Computed values

[r²SCAN+D3(BJ)-ATM] Zn2SSe (P-4m2): incompressibility = 74 GPa